Computed values

Compound	Space group	System	Theory	V/N [Å³/atom]
rock-salt MgSe	Fm-3m	+4.5% biaxial strain in the (110) plane	r²SCAN	21.8